Relaxed structures from a DFT study of the ligand transfer F* + TiBr4 → Br* + TiFBr3, which hands Br to a top Zn atom (originally bonded to 4 F and 1 O) on fluorinated wurtzite ZnO(10-10), with 11.9 F per nm²

They can include metastable forms and reference structures, such as a clean host or a free molecule. Learned potentials proposed many of the starting structures, and made any amorphous part.

A slab (Br4F32O48TiZn64), relaxed in r2SCAN+rVV10 with the first 72 atoms held:
149
Lattice="12.232 0 0 -5.4269 10.9622 0 0 0 30" pbc="T T F"
F 7.604 2.604 6
F 3.189 5.344 6
F -1.225 8.085 6
F 6.592 10.825 6
F 5.708 0.108 6.566
F 1.293 2.848 6.566
F 9.11 5.589 6.566
F 4.696 8.329 6.566
Zn 0.763 1.065 7.164
Zn 8.58 3.806 7.164
Zn 4.166 6.546 7.164
Zn -0.249 9.287 7.164
Zn 6.806 1.475 7.353
Zn 2.391 4.216 7.353
Zn -2.023 6.957 7.353
Zn 5.794 9.697 7.353
O 2.419 0.333 7.753
O 10.237 3.073 7.753
O 5.822 5.814 7.753
O 1.407 8.554 7.753
F 8.484 0.379 7.923
F 4.069 3.119 7.923
F -0.345 5.86 7.923
F 7.472 8.6 7.923
O 11.643 0.29 8.563
Zn 10.093 1.431 8.645
O 7.228 3.031 8.563
Zn 5.678 4.171 8.645
O 2.813 5.771 8.563
Zn 1.264 6.912 8.645
O -1.601 8.512 8.563
Zn -3.151 9.652 8.645
Zn 3.641 1.34 8.679
Zn -0.774 4.081 8.679
Zn 7.043 6.822 8.679
Zn 2.629 9.562 8.679
F 5.519 0.695 8.988
F 1.105 3.436 8.988
F 8.922 6.176 8.988
F 4.507 8.917 8.988
Zn 12.2 0.006 10.413
Zn 7.785 2.747 10.413
Zn 3.371 5.487 10.413
Zn -1.044 8.228 10.413
O 9.46 1.704 10.505
O 5.045 4.444 10.505
O 0.63 7.185 10.505
O -3.784 9.925 10.505
O 3.331 1.725 10.573
O -1.083 4.466 10.573
O 6.734 7.206 10.573
O 2.319 9.947 10.573
Zn 6.114 0.017 10.766
Zn 1.699 2.757 10.766
Zn -2.716 5.498 10.766
Zn 5.102 8.238 10.766
Zn 9.171 0.023 11.44
Zn 10.832 2.724 11.447
Zn 4.756 2.763 11.44
Zn 0.342 5.504 11.44
Zn 6.417 5.465 11.447
Zn -4.073 8.244 11.44
Zn 2.002 8.205 11.447
Zn -2.412 10.946 11.447
O 0.27 1.677 11.48
O 6.446 1.766 11.519
O 8.087 4.417 11.48
O 2.031 4.507 11.519
O -2.384 7.247 11.519
O 3.673 7.158 11.48
O -0.742 9.898 11.48
O 5.433 9.988 11.519
O 2.483 0.291 13.343
O 8.659 0.389 13.31
Zn 0.802 1.33 13.347
O 4.245 3.132 13.309
Zn 8.61 4.052 13.342
O 5.879 5.768 13.343
O -0.154 5.875 13.316
Zn 4.192 6.797 13.345
O 1.473 8.512 13.346
O 7.668 8.612 13.307
Zn -0.207 9.55 13.347
Zn 6.984 1.414 13.376
O 10.304 3.036 13.35
Zn 2.561 4.15 13.382
Zn -1.835 6.893 13.377
Zn 5.994 9.632 13.36
Zn 7.326 6.851 14.019
Zn 2.911 9.595 14.041
Zn 3.907 1.383 14.057
Zn -0.503 4.128 14.069
O 5.549 0.346 14.208
O 1.126 3.078 14.218
O 8.954 5.809 14.178
O 4.553 8.563 14.174
O 11.671 0.335 14.32
O 7.262 3.071 14.348
O 2.836 5.819 14.337
O -1.538 8.548 14.349
Zn 9.996 1.365 14.42
Zn 5.58 4.103 14.432
Zn 1.162 6.857 14.446
Zn -3.22 9.577 14.422
F 3.315 2.044 15.84
F -1.101 4.887 15.828
F 6.766 7.512 15.81
F 2.284 10.203 15.84
Zn 4.908 8.175 16.049
Zn 1.425 2.703 16.122
Zn 9.214 5.442 16.08
Zn 0.409 10.94 16.101
Zn 0.087 0.029 16.153
Zn 7.901 2.793 16.208
Zn 3.46 5.52 16.199
Zn -0.954 8.293 16.237
O 9.434 1.625 16.274
O 5.013 4.383 16.279
O 0.638 7.181 16.329
O -3.792 9.869 16.26
F -2.638 7.261 16.743
F 1.792 4.512 16.798
F 6.283 1.736 16.896
F 5.27 9.948 16.862
O 3.695 7.197 17.003
O 0.268 1.644 17.072
O 8.026 4.454 17.064
O -0.806 9.965 17.067
Zn 9.02 0.063 17.458
Zn 4.604 2.836 17.494
Zn 0.109 5.618 17.494
Zn 2.05 7.98 17.511
Zn 7.996 8.328 17.476
Zn 10.831 2.325 17.674
Zn 6.368 5.181 17.663
Zn -2.471 10.68 17.661
F -0.823 4.073 18.214
F 3.494 1.489 18.283
F 6.889 6.967 18.254
F 2.48 9.692 18.279
F 9.852 1.134 18.834
F 5.422 3.965 18.836
F 1.662 6.383 18.756
F -3.435 9.461 18.823
Br -1.034 6.993 19.396
Br 1.823 4.046 20.625
Ti 1.039 6.256 20.674
Br 2.678 7.825 21.225
Br -0.203 6.217 22.659

A slab (Br4F32O48TiZn64), relaxed in r2SCAN+rVV10 with the first 72 atoms held:
149
Lattice="12.232 0 0 -5.4269 10.9622 0 0 0 30" pbc="T T F"
F 7.604 2.604 6
F 3.189 5.344 6
F -1.225 8.085 6
F 6.592 10.825 6
F 5.708 0.108 6.566
F 1.293 2.848 6.566
F 9.11 5.589 6.566
F 4.696 8.329 6.566
Zn 0.763 1.065 7.164
Zn 8.58 3.806 7.164
Zn 4.166 6.546 7.164
Zn -0.249 9.287 7.164
Zn 6.806 1.475 7.353
Zn 2.391 4.216 7.353
Zn -2.023 6.957 7.353
Zn 5.794 9.697 7.353
O 2.419 0.333 7.753
O 10.237 3.073 7.753
O 5.822 5.814 7.753
O 1.407 8.554 7.753
F 8.484 0.379 7.923
F 4.069 3.119 7.923
F -0.345 5.86 7.923
F 7.472 8.6 7.923
O 11.643 0.29 8.563
Zn 10.093 1.431 8.645
O 7.228 3.031 8.563
Zn 5.678 4.171 8.645
O 2.813 5.771 8.563
Zn 1.264 6.912 8.645
O -1.601 8.512 8.563
Zn -3.151 9.652 8.645
Zn 3.641 1.34 8.679
Zn -0.774 4.081 8.679
Zn 7.043 6.822 8.679
Zn 2.629 9.562 8.679
F 5.519 0.695 8.988
F 1.105 3.436 8.988
F 8.922 6.176 8.988
F 4.507 8.917 8.988
Zn 12.2 0.006 10.413
Zn 7.785 2.747 10.413
Zn 3.371 5.487 10.413
Zn -1.044 8.228 10.413
O 9.46 1.704 10.505
O 5.045 4.444 10.505
O 0.63 7.185 10.505
O -3.784 9.925 10.505
O 3.331 1.725 10.573
O -1.083 4.466 10.573
O 6.734 7.206 10.573
O 2.319 9.947 10.573
Zn 6.114 0.017 10.766
Zn 1.699 2.757 10.766
Zn -2.716 5.498 10.766
Zn 5.102 8.238 10.766
Zn 9.171 0.023 11.44
Zn 10.832 2.724 11.447
Zn 4.756 2.763 11.44
Zn 0.342 5.504 11.44
Zn 6.417 5.465 11.447
Zn -4.073 8.244 11.44
Zn 2.002 8.205 11.447
Zn -2.412 10.946 11.447
O 0.27 1.677 11.48
O 6.446 1.766 11.519
O 8.087 4.417 11.48
O 2.031 4.507 11.519
O -2.384 7.247 11.519
O 3.673 7.158 11.48
O -0.742 9.898 11.48
O 5.433 9.988 11.519
O 2.483 0.295 13.34
O 8.664 0.401 13.311
Zn 0.795 1.318 13.343
O 10.303 3.027 13.347
O 4.251 3.132 13.314
Zn 8.609 4.04 13.338
O 5.892 5.76 13.347
O -0.157 5.864 13.335
Zn 4.217 6.802 13.338
O 1.482 8.535 13.335
O 7.656 8.608 13.305
Zn -0.198 9.574 13.342
Zn 6.981 1.417 13.38
Zn 2.563 4.144 13.384
Zn -1.839 6.893 13.375
Zn 5.975 9.62 13.369
Zn 7.332 6.851 14.034
Zn 3.902 1.385 14.068
Zn -0.502 4.11 14.063
Zn 2.91 9.615 14.056
O 5.549 0.356 14.223
O 1.125 3.063 14.21
O 8.958 5.793 14.168
O 4.534 8.561 14.204
O 11.656 0.331 14.314
O 2.858 5.824 14.317
O -1.541 8.568 14.3
Zn 9.989 1.374 14.443
O 7.277 3.064 14.368
Zn 5.592 4.095 14.441
Zn 1.198 6.871 14.4
Zn -3.229 9.58 14.413
F 3.312 2.054 15.85
F 6.703 7.509 15.804
F 2.309 10.28 15.848
F -1.166 4.701 15.9
Zn 0.057 0.018 16.141
Zn 1.423 2.692 16.124
Zn 9.162 5.455 16.079
Zn 4.837 8.152 16.088
Zn 0.41 10.942 16.12
Zn 7.93 2.776 16.227
Zn 3.476 5.495 16.178
Zn -0.979 8.315 16.187
O -3.805 9.889 16.243
O 9.481 1.633 16.317
O 5.03 4.369 16.292
O 0.642 7.239 16.258
F -2.756 7.348 16.475
F 1.75 4.551 16.637
F 6.31 1.728 16.912
F 5.256 9.927 16.878
O 0.287 1.617 17.082
O 8.041 4.434 17.095
O 3.667 7.137 17.068
O -0.809 9.951 17.064
Zn 0.038 5.664 17.267
Zn 9.011 0.045 17.475
Zn 4.624 2.83 17.52
Zn 7.967 8.338 17.45
Zn 2.007 7.857 17.613
Zn -2.482 10.66 17.649
Zn 6.382 5.17 17.682
Zn 10.897 2.285 17.767
F 6.887 6.966 18.243
F 3.588 1.421 18.275
F 2.495 9.613 18.27
F -0.339 3.983 18.353
F 1.376 6.211 18.772
F -3.477 9.464 18.805
F 9.841 1.124 18.865
F 5.469 3.942 18.856
Br -1.514 6.6 19.03
Br 2.229 3.596 20.121
Ti 0.348 5.027 20.174
Br -1.255 3.678 21.248
Br 0.852 6.518 21.893

A slab (Br4F32O48TiZn64), relaxed in r2SCAN+rVV10 with the first 72 atoms held:
149
Lattice="12.232 0 0 -5.4269 10.9622 0 0 0 30" pbc="T T F"
F 7.604 2.604 6
F 3.189 5.344 6
F -1.225 8.085 6
F 6.592 10.825 6
F 5.708 0.108 6.566
F 1.293 2.848 6.566
F 9.11 5.589 6.566
F 4.696 8.329 6.566
Zn 0.763 1.065 7.164
Zn 8.58 3.806 7.164
Zn 4.166 6.546 7.164
Zn -0.249 9.287 7.164
Zn 6.806 1.475 7.353
Zn 2.391 4.216 7.353
Zn -2.023 6.957 7.353
Zn 5.794 9.697 7.353
O 2.419 0.333 7.753
O 10.237 3.073 7.753
O 5.822 5.814 7.753
O 1.407 8.554 7.753
F 8.484 0.379 7.923
F 4.069 3.119 7.923
F -0.345 5.86 7.923
F 7.472 8.6 7.923
O 11.643 0.29 8.563
Zn 10.093 1.431 8.645
O 7.228 3.031 8.563
Zn 5.678 4.171 8.645
O 2.813 5.771 8.563
Zn 1.264 6.912 8.645
O -1.601 8.512 8.563
Zn -3.151 9.652 8.645
Zn 3.641 1.34 8.679
Zn -0.774 4.081 8.679
Zn 7.043 6.822 8.679
Zn 2.629 9.562 8.679
F 5.519 0.695 8.988
F 1.105 3.436 8.988
F 8.922 6.176 8.988
F 4.507 8.917 8.988
Zn 12.2 0.006 10.413
Zn 7.785 2.747 10.413
Zn 3.371 5.487 10.413
Zn -1.044 8.228 10.413
O 9.46 1.704 10.505
O 5.045 4.444 10.505
O 0.63 7.185 10.505
O -3.784 9.925 10.505
O 3.331 1.725 10.573
O -1.083 4.466 10.573
O 6.734 7.206 10.573
O 2.319 9.947 10.573
Zn 6.114 0.017 10.766
Zn 1.699 2.757 10.766
Zn -2.716 5.498 10.766
Zn 5.102 8.238 10.766
Zn 9.171 0.023 11.44
Zn 10.832 2.724 11.447
Zn 4.756 2.763 11.44
Zn 0.342 5.504 11.44
Zn 6.417 5.465 11.447
Zn -4.073 8.244 11.44
Zn 2.002 8.205 11.447
Zn -2.412 10.946 11.447
O 0.27 1.677 11.48
O 6.446 1.766 11.519
O 8.087 4.417 11.48
O 2.031 4.507 11.519
O -2.384 7.247 11.519
O 3.673 7.158 11.48
O -0.742 9.898 11.48
O 5.433 9.988 11.519
O 2.483 0.29 13.343
O 8.66 0.39 13.309
Zn 0.802 1.329 13.347
O 10.305 3.037 13.349
O 4.244 3.132 13.309
Zn 8.611 4.052 13.342
O 5.878 5.768 13.342
O -0.153 5.876 13.316
Zn 4.191 6.796 13.345
O 1.473 8.512 13.347
O 7.667 8.612 13.306
Zn -0.208 9.551 13.348
Zn 6.984 1.414 13.376
Zn 2.561 4.151 13.382
Zn -1.835 6.893 13.378
Zn 5.993 9.632 13.361
Zn 7.325 6.85 14.018
Zn 2.912 9.596 14.041
Zn 3.907 1.382 14.056
Zn -0.503 4.129 14.07
O 5.55 0.346 14.208
O 1.125 3.077 14.217
O 8.954 5.81 14.179
O 4.552 8.563 14.174
O 11.67 0.336 14.32
O 7.262 3.072 14.348
O 2.835 5.82 14.337
O -1.538 8.548 14.35
Zn 9.995 1.367 14.42
Zn 5.579 4.103 14.431
Zn 1.162 6.858 14.447
Zn -3.22 9.577 14.423
F 3.315 2.04 15.84
F -1.102 4.887 15.829
F 6.764 7.508 15.81
F 2.288 10.216 15.836
Zn 4.906 8.172 16.049
Zn 1.426 2.7 16.12
Zn 9.212 5.444 16.081
Zn 0.41 10.942 16.102
Zn 0.086 0.029 16.154
Zn 7.9 2.796 16.209
Zn 3.458 5.518 16.198
Zn -0.952 8.294 16.239
O 9.435 1.63 16.274
O 5.012 4.382 16.277
O 0.639 7.181 16.331
O -3.794 9.869 16.259
F -2.637 7.261 16.746
F 1.79 4.509 16.795
F 6.283 1.738 16.898
F 5.267 9.947 16.857
O 3.697 7.193 17.006
O 0.27 1.643 17.074
O 8.022 4.458 17.064
O -0.81 9.969 17.064
Zn 9.018 0.062 17.454
Zn 4.604 2.839 17.494
Zn 0.107 5.615 17.496
Zn 2.051 7.971 17.52
Zn 7.996 8.33 17.476
Zn 10.831 2.324 17.673
Zn 6.364 5.187 17.662
Zn -2.473 10.684 17.658
F -0.83 4.075 18.216
F 3.495 1.492 18.284
F 6.888 6.971 18.255
F 2.473 9.692 18.272
F 9.853 1.129 18.832
F 5.407 3.98 18.836
F 1.662 6.364 18.754
F -3.437 9.466 18.822
Br -1.026 7.006 19.396
Br 1.778 4.053 20.672
Ti 1.048 6.279 20.68
Br 2.73 7.822 21.177
Br -0.173 6.324 22.678

A slab (Br4F32O48TiZn64), relaxed in r2SCAN+rVV10 with the first 72 atoms held:
149
Lattice="12.232 0 0 -5.4269 10.9622 0 0 0 30" pbc="T T F"
F 7.604 2.604 6
F 3.189 5.344 6
F -1.225 8.085 6
F 6.592 10.825 6
F 5.708 0.108 6.566
F 1.293 2.848 6.566
F 9.11 5.589 6.566
F 4.696 8.329 6.566
Zn 0.763 1.065 7.164
Zn 8.58 3.806 7.164
Zn 4.166 6.546 7.164
Zn -0.249 9.287 7.164
Zn 6.806 1.475 7.353
Zn 2.391 4.216 7.353
Zn -2.023 6.957 7.353
Zn 5.794 9.697 7.353
O 2.419 0.333 7.753
O 10.237 3.073 7.753
O 5.822 5.814 7.753
O 1.407 8.554 7.753
F 8.484 0.379 7.923
F 4.069 3.119 7.923
F -0.345 5.86 7.923
F 7.472 8.6 7.923
O 11.643 0.29 8.563
Zn 10.093 1.431 8.645
O 7.228 3.031 8.563
Zn 5.678 4.171 8.645
O 2.813 5.771 8.563
Zn 1.264 6.912 8.645
O -1.601 8.512 8.563
Zn -3.151 9.652 8.645
Zn 3.641 1.34 8.679
Zn -0.774 4.081 8.679
Zn 7.043 6.822 8.679
Zn 2.629 9.562 8.679
F 5.519 0.695 8.988
F 1.105 3.436 8.988
F 8.922 6.176 8.988
F 4.507 8.917 8.988
Zn 12.2 0.006 10.413
Zn 7.785 2.747 10.413
Zn 3.371 5.487 10.413
Zn -1.044 8.228 10.413
O 9.46 1.704 10.505
O 5.045 4.444 10.505
O 0.63 7.185 10.505
O -3.784 9.925 10.505
O 3.331 1.725 10.573
O -1.083 4.466 10.573
O 6.734 7.206 10.573
O 2.319 9.947 10.573
Zn 6.114 0.017 10.766
Zn 1.699 2.757 10.766
Zn -2.716 5.498 10.766
Zn 5.102 8.238 10.766
Zn 9.171 0.023 11.44
Zn 10.832 2.724 11.447
Zn 4.756 2.763 11.44
Zn 0.342 5.504 11.44
Zn 6.417 5.465 11.447
Zn -4.073 8.244 11.44
Zn 2.002 8.205 11.447
Zn -2.412 10.946 11.447
O 0.27 1.677 11.48
O 6.446 1.766 11.519
O 8.087 4.417 11.48
O 2.031 4.507 11.519
O -2.384 7.247 11.519
O 3.673 7.158 11.48
O -0.742 9.898 11.48
O 5.433 9.988 11.519
O 2.52 0.275 13.337
O 8.638 0.372 13.327
Zn 0.826 1.275 13.311
O 4.287 3.104 13.342
O 10.36 3.081 13.33
Zn 8.682 4.104 13.323
O 5.865 5.788 13.312
O -0.18 5.857 13.327
Zn 4.165 6.785 13.345
O 7.636 8.652 13.304
Zn -0.206 9.519 13.338
Zn 6.978 1.439 13.378
Zn 2.596 4.141 13.373
Zn -1.829 6.92 13.397
O 1.467 8.482 13.371
Zn 5.922 9.6 13.362
Zn 7.25 6.91 14.027
Zn 3.953 1.348 14.078
Zn -0.39 4.1 14.135
O 8.893 5.892 14.131
Zn 2.858 9.601 14.103
O 5.604 0.282 14.237
O 11.616 0.348 14.243
O 1.212 2.969 14.166
O 4.495 8.548 14.202
Zn 9.969 1.432 14.347
O 7.356 3.093 14.317
O 2.84 5.812 14.344
Zn 5.659 4.119 14.409
O -1.576 8.61 14.385
Zn -3.269 9.614 14.434
Zn 1.129 6.81 14.5
F -1.388 4.682 15.788
F 6.635 7.545 15.829
F 3.413 1.704 15.943
F 1.125 4.717 16.009
Zn 9.043 5.506 16.011
F 2.399 10.153 16.03
Zn 6.717 10.941 16.032
Zn 5.963 0.025 16.117
Zn 1.643 2.774 16.094
Zn 4.715 8.088 16.076
O 9.574 1.728 16.246
Zn 7.97 2.835 16.205
O 5.127 4.529 16.205
Zn 3.387 5.384 16.226
O 0.384 7.189 16.301
Zn -1.096 8.405 16.276
O -3.872 9.905 16.27
F 6.136 1.93 16.498
F -2.773 7.33 16.658
F 5.136 9.916 16.774
O 0.523 1.543 17.037
O 8.055 4.456 17.124
O 3.552 7.091 17.076
Zn -0.146 5.501 17.32
O -0.453 9.929 17.312
Zn 4.631 2.944 17.44
F 2.828 3.757 17.418
Zn 9.107 0.224 17.48
Zn 7.865 8.381 17.481
Zn 11.02 2.336 17.573
Zn 6.384 5.207 17.646
Zn 1.829 7.441 17.653
Zn 1.825 0.254 17.85
F -1.013 4.073 18.262
F 6.882 6.959 18.294
F 10.468 0.894 18.706
F 1.092 5.996 18.696
F 5.533 3.929 18.827
F -4.511 9.81 18.799
Br 7.305 0.717 18.955
F 1.328 8.733 19.042
Br 3.632 1.145 19.1
Ti -0.158 9.831 19.153
Br -1.77 8.048 19.41
Br -0.063 10.337 21.486

A slab (Br4F32O48TiZn64), relaxed in r2SCAN+rVV10 with the first 72 atoms held:
149
Lattice="12.232 0 0 -5.4269 10.9622 0 0 0 30" pbc="T T F"
F 7.604 2.604 6
F 3.189 5.344 6
F -1.225 8.085 6
F 6.592 10.825 6
F 5.708 0.108 6.566
F 1.293 2.848 6.566
F 9.11 5.589 6.566
F 4.696 8.329 6.566
Zn 0.763 1.065 7.164
Zn 8.58 3.806 7.164
Zn 4.166 6.546 7.164
Zn -0.249 9.287 7.164
Zn 6.806 1.475 7.353
Zn 2.391 4.216 7.353
Zn -2.023 6.957 7.353
Zn 5.794 9.697 7.353
O 2.419 0.333 7.753
O 10.237 3.073 7.753
O 5.822 5.814 7.753
O 1.407 8.554 7.753
F 8.484 0.379 7.923
F 4.069 3.119 7.923
F -0.345 5.86 7.923
F 7.472 8.6 7.923
O 11.643 0.29 8.563
Zn 10.093 1.431 8.645
O 7.228 3.031 8.563
Zn 5.678 4.171 8.645
O 2.813 5.771 8.563
Zn 1.264 6.912 8.645
O -1.601 8.512 8.563
Zn -3.151 9.652 8.645
Zn 3.641 1.34 8.679
Zn -0.774 4.081 8.679
Zn 7.043 6.822 8.679
Zn 2.629 9.562 8.679
F 5.519 0.695 8.988
F 1.105 3.436 8.988
F 8.922 6.176 8.988
F 4.507 8.917 8.988
Zn 12.2 0.006 10.413
Zn 7.785 2.747 10.413
Zn 3.371 5.487 10.413
Zn -1.044 8.228 10.413
O 9.46 1.704 10.505
O 5.045 4.444 10.505
O 0.63 7.185 10.505
O -3.784 9.925 10.505
O 3.331 1.725 10.573
O -1.083 4.466 10.573
O 6.734 7.206 10.573
O 2.319 9.947 10.573
Zn 6.114 0.017 10.766
Zn 1.699 2.757 10.766
Zn -2.716 5.498 10.766
Zn 5.102 8.238 10.766
Zn 9.171 0.023 11.44
Zn 10.832 2.724 11.447
Zn 4.756 2.763 11.44
Zn 0.342 5.504 11.44
Zn 6.417 5.465 11.447
Zn -4.073 8.244 11.44
Zn 2.002 8.205 11.447
Zn -2.412 10.946 11.447
O 0.27 1.677 11.48
O 6.446 1.766 11.519
O 8.087 4.417 11.48
O 2.031 4.507 11.519
O -2.384 7.247 11.519
O 3.673 7.158 11.48
O -0.742 9.898 11.48
O 5.433 9.988 11.519
O 2.477 0.301 13.337
O 8.664 0.391 13.318
Zn 0.789 1.331 13.347
O 10.293 3.023 13.349
O 4.274 3.143 13.322
O -0.162 5.877 13.309
Zn 4.212 6.801 13.342
O 1.475 8.511 13.338
O 7.655 8.604 13.305
Zn -0.216 9.522 13.331
Zn 6.987 1.42 13.383
Zn 8.607 4.058 13.355
Zn 2.588 4.152 13.368
O 5.894 5.765 13.356
Zn -1.841 6.893 13.372
Zn 5.979 9.633 13.375
Zn 3.931 1.372 14.017
Zn -0.519 4.127 14.04
Zn 7.351 6.838 14.04
Zn 2.908 9.598 14.05
O 5.548 0.313 14.167
O 1.129 3.102 14.176
O 8.987 5.805 14.216
O 4.542 8.556 14.189
O 11.669 0.341 14.332
O 2.844 5.82 14.332
O -1.574 8.556 14.338
O 7.268 3.073 14.355
Zn 1.166 6.856 14.421
Zn -3.251 9.595 14.413
Zn 9.985 1.366 14.456
Zn 5.602 4.114 14.471
F 3.286 2.081 15.773
F 6.741 7.524 15.798
F 2.291 10.197 15.849
F -1.036 4.755 15.867
Zn 1.404 2.756 16.063
Zn 9.319 5.424 16.122
Zn 4.864 8.185 16.081
Zn 0.41 10.854 16.053
Zn 0.066 0.062 16.19
Zn 3.438 5.592 16.19
Zn -0.963 8.282 16.197
O 9.428 1.635 16.32
Zn 7.876 2.774 16.257
O 4.982 4.442 16.342
O 0.623 7.182 16.272
O -3.81 9.884 16.259
F 6.119 1.76 16.594
F 5.261 9.955 16.816
F 1.844 4.51 16.896
F -2.583 7.234 16.871
O 0.253 1.726 17.035
O 7.966 4.509 16.959
O 3.633 7.236 17.059
O -0.798 9.931 17.079
Zn 4.539 2.784 17.333
Zn 0.253 5.683 17.521
Zn 7.977 8.331 17.45
Zn 9.009 0.105 17.551
Zn 6.369 5.242 17.636
Zn 1.996 8.015 17.634
Zn 10.818 2.327 17.7
Zn -2.468 10.648 17.651
F 3.43 1.497 18.211
F 6.758 7.053 18.218
F 2.427 9.768 18.325
F 7.72 1.95 18.635
F 10.243 0.859 18.816
F 5.716 3.587 18.751
F 1.136 6.789 18.849
F -3.413 9.418 18.814
Br -1.283 4.427 18.87
Ti 7.082 2.738 20.157
Br 7.423 5.052 20.606
Br 5.217 1.699 21.103
Br 8.766 1.93 21.558

A slab (Br4F32O48TiZn64), relaxed in r2SCAN+rVV10 with the first 72 atoms held:
149
Lattice="12.232 0 0 -5.4269 10.9622 0 0 0 30" pbc="T T F"
F 7.604 2.604 6
F 3.189 5.344 6
F -1.225 8.085 6
F 6.592 10.825 6
F 5.708 0.108 6.566
F 1.293 2.848 6.566
F 9.11 5.589 6.566
F 4.696 8.329 6.566
Zn 0.763 1.065 7.164
Zn 8.58 3.806 7.164
Zn 4.166 6.546 7.164
Zn -0.249 9.287 7.164
Zn 6.806 1.475 7.353
Zn 2.391 4.216 7.353
Zn -2.023 6.957 7.353
Zn 5.794 9.697 7.353
O 2.419 0.333 7.753
O 10.237 3.073 7.753
O 5.822 5.814 7.753
O 1.407 8.554 7.753
F 8.484 0.379 7.923
F 4.069 3.119 7.923
F -0.345 5.86 7.923
F 7.472 8.6 7.923
O 11.643 0.29 8.563
Zn 10.093 1.431 8.645
O 7.228 3.031 8.563
Zn 5.678 4.171 8.645
O 2.813 5.771 8.563
Zn 1.264 6.912 8.645
O -1.601 8.512 8.563
Zn -3.151 9.652 8.645
Zn 3.641 1.34 8.679
Zn -0.774 4.081 8.679
Zn 7.043 6.822 8.679
Zn 2.629 9.562 8.679
F 5.519 0.695 8.988
F 1.105 3.436 8.988
F 8.922 6.176 8.988
F 4.507 8.917 8.988
Zn 12.2 0.006 10.413
Zn 7.785 2.747 10.413
Zn 3.371 5.487 10.413
Zn -1.044 8.228 10.413
O 9.46 1.704 10.505
O 5.045 4.444 10.505
O 0.63 7.185 10.505
O -3.784 9.925 10.505
O 3.331 1.725 10.573
O -1.083 4.466 10.573
O 6.734 7.206 10.573
O 2.319 9.947 10.573
Zn 6.114 0.017 10.766
Zn 1.699 2.757 10.766
Zn -2.716 5.498 10.766
Zn 5.102 8.238 10.766
Zn 9.171 0.023 11.44
Zn 10.832 2.724 11.447
Zn 4.756 2.763 11.44
Zn 0.342 5.504 11.44
Zn 6.417 5.465 11.447
Zn -4.073 8.244 11.44
Zn 2.002 8.205 11.447
Zn -2.412 10.946 11.447
O 0.27 1.677 11.48
O 6.446 1.766 11.519
O 8.087 4.417 11.48
O 2.031 4.507 11.519
O -2.384 7.247 11.519
O 3.673 7.158 11.48
O -0.742 9.898 11.48
O 5.433 9.988 11.519
O 2.487 0.29 13.348
O 8.663 0.395 13.307
Zn 0.796 1.31 13.34
O 10.296 3.036 13.343
O 4.254 3.131 13.319
Zn 8.609 4.065 13.347
O 5.886 5.774 13.341
O -0.154 5.874 13.305
Zn 4.204 6.809 13.345
O 1.471 8.518 13.338
O 7.652 8.613 13.311
Zn 6.982 1.414 13.379
Zn 2.572 4.151 13.377
Zn -1.835 6.886 13.371
Zn -0.212 9.553 13.35
Zn 5.973 9.63 13.377
Zn -0.495 4.121 14.034
Zn 7.318 6.86 14.046
Zn 2.901 9.603 14.045
Zn 3.911 1.382 14.063
O 5.547 0.345 14.217
O 1.129 3.066 14.182
O 8.953 5.822 14.198
O 4.537 8.563 14.213
O 11.679 0.329 14.344
O 7.252 3.081 14.34
O 2.866 5.812 14.335
O -1.562 8.55 14.329
Zn 10.003 1.366 14.419
Zn 5.578 4.123 14.436
Zn 1.186 6.845 14.421
Zn -3.236 9.581 14.423
F 3.294 2.086 15.846
F -1.093 4.831 15.802
F 6.692 7.471 15.839
F 2.312 10.266 15.825
Zn 1.383 2.702 16.083
Zn 9.257 5.441 16.091
Zn 4.817 8.176 16.106
Zn 0.437 10.934 16.117
Zn 0.094 0.035 16.195
Zn 7.9 2.796 16.191
Zn 3.42 5.535 16.225
Zn -0.913 8.258 16.176
O 9.445 1.652 16.268
O 5.022 4.434 16.302
O 0.646 7.143 16.266
O -3.791 9.851 16.274
F 1.689 4.555 16.668
F 6.262 1.767 16.857
F -2.541 7.21 16.869
F 5.279 9.942 16.876
O 8.033 4.46 17.039
O -0.758 9.902 17.044
O 0.24 1.68 17.082
O 3.606 7.196 17.081
Zn 4.556 2.839 17.414
Zn 9.045 0.1 17.463
Zn 0.111 5.594 17.458
Zn 8.031 8.308 17.469
Zn 6.392 5.244 17.573
Zn 10.806 2.397 17.669
Zn 1.966 7.955 17.683
Zn -2.404 10.593 17.686
F -0.997 4.189 18.217
F 3.679 1.348 18.279
F 6.936 6.965 18.274
F 2.519 9.742 18.265
F 3.231 3.954 18.662
F 9.86 1.189 18.837
F -3.39 9.406 18.84
F 5.634 3.907 18.889
Br 0.648 6.921 19.406
Ti 4.083 4.135 20.315
Br 4.782 6.327 20.698
Br 5.281 2.514 21.51
Br 2.064 4.029 21.499
